First-principles data

formula; system; method; remark; result
pristine (001) facet of C54-type TiSi2; "surface Si atom (bonded to 2 Si and 4 Ti, and to Se of the adsorbate; level with the adsorbate-free surface's top heavy atom) beside reacted H2Se (split into HSe (on Si and Ti) and H (on Si and Ti)), at a coverage of 0.64/nm²"; r²SCAN ΔSCF on r²SCAN+rVV10 geometries; "its lab check passed, but had no case like this; the thin slab distorts; the surface is metastable, as it has a lower form; other products may be lower"; "Si 2p3/2 binding energy (referenced to the Fermi level, calibrated to one measured line) 99.57 eV; Si 2p3/2 core-level shift with respect to the substrate line 0.59 eV; initial-state term of ΔEB(Si 2p3/2) relative to the substrate line 0.70 eV; final-state (screening) contribution to the Si 2p3/2 binding energy shift from the substrate line -0.11 eV"
amorphous SiO2 with 4.1 Si-CH3 groups/nm²; "surface Si atom (bonded to 3 O, and to N of the adsorbate; 1.5 Å below the adsorbate-free surface's top heavy atom) beside reacted atomic N (turned into CH3N (with CH3 from the slab, on Si)), at a coverage of 0.69/nm²"; PBEsol ΔSCF on r²SCAN+rVV10 geometries; "its lab check passed, but had no case like this; one small patch, and a learned potential made the glass; other products may be lower"; "EB(Si 2p3/2) (adsorbate-free surface E_vac = 0, calibrated to one experimental line) 107.48 eV; Si 2p3/2 core-level shift with respect to the substrate line -0.35 eV"